First-principles data

crystal & space group & case & method & remark & result & measured \\
\hline
FeBi2LaO6 & R3 & - & PET-OMat-S (machine-learned potential) & - & lowest zone-center optical phonon frequency (negative if imaginary) 75.46 cm^-1 & - \\
NbTa2PO2 & Pm & - & SevenNet-l3i5 (machine-learned potential) & doubtful: it relaxed to a cell whose proportions differ from the given one's by over 8% & lowest zone-center optical phonon frequency (negative if imaginary) 91.72 cm^-1 & - \\
CdMgH3F & Amm2 & - & DFT-PBEsol & - & lowest zone-center optical phonon frequency (negative if imaginary) 63.72 cm^-1 & - \\
SnZrSr2O6 & Amm2 & - & rigid-ion Morse (force field) & doubtful & lowest zone-center optical phonon frequency (negative if imaginary) 81.05 cm^-1 & - \\
ordered ZnS0.5Se0.5 & P3m1 & - & PET-OMat-S+D3(BJ) (machine-learned potential) & - & lowest zone-center optical phonon frequency (negative if imaginary) 43.42 cm^-1 & - \\
3R-tungsten disulphide & - & at 1.5 GPa & GFN1-xTB (tight binding) & - & lowest zone-center optical phonon frequency (negative if imaginary) 313.1 cm^-1 & - \\
Ni4Co3Cu3 & P4mm & - & MACE-MPA-0 (machine-learned potential) & - & lowest zone-center optical phonon frequency (negative if imaginary) 62.39 cm^-1 & - \\
NaNbCl6 (sodium hexachloroniobate(V)) & - & two-dimensional (2D) nanosheet & PET-OMat-S (machine-learned potential) & - & lowest zone-center optical phonon frequency (negative if imaginary) 17.98 cm^-1 & - \\
cubic sodium tetraselenoantimonate & I-43m & -1.2% biaxial strain in the (001) plane & DFT-PBE & - & lowest zone-center optical phonon frequency (negative if imaginary) 58.64 cm^-1 & - \\
fluorite-type CuAl2 & - & - & PET-OMat-S (machine-learned potential) & - & lowest zone-center optical phonon frequency (negative if imaginary) 255.7 cm^-1 & - \\
chalcopyrite cadmium germanium diarsenide & I-42d & - & optB88-vdW & - & lowest zone-center optical phonon frequency (negative if imaginary) 35.18 cm^-1 & - \\
α-quartz silicon dioxide & - & -1.5% biaxial strain in the (0001) plane & DFT-PBE & - & lowest zone-center optical phonon frequency (negative if imaginary) 122.2 cm^-1; mean high-frequency relative permittivity 2.454; static refractive index n(0) averaged over directions 1.567; optical birefringence (extraordinary minus ordinary) 0.016 & unstrained SiO2 (quartz (amethyst), P3121): size of the birefringence 0.009 (single crystal); unstrained SiO2 (quartz, P3121): refractive index 1.54 (natural); unstrained SiO2 (α-quartz, P3121): electronic permittivity 2.4 \\
NiHoSb & F-43m & - & MACE-MPA-0 (machine-learned potential) & - & lowest zone-center optical phonon frequency (negative if imaginary) 148.1 cm^-1 & - \\
ThTi2O6 (thorium titanate) & C2/c & - & DFT (r2SCAN) & - & lowest zone-center optical phonon frequency (negative if imaginary) 76.23 cm^-1; mean high-frequency relative permittivity 5.240; static refractive index n(0) averaged over directions 2.289 & - \\
D022 tantalum trialuminide & - & +2% uniaxial strain along [001] & EAM (force field) & - & lowest zone-center optical phonon frequency (negative if imaginary) 104.3 cm^-1 & - \\
AlInO3 & P63/mmc & -1% biaxial strain in the (10-10) plane & PET-OMAD-S (machine-learned potential) & - & lowest zone-center optical phonon frequency (negative if imaginary) 91.76 cm^-1 & - \\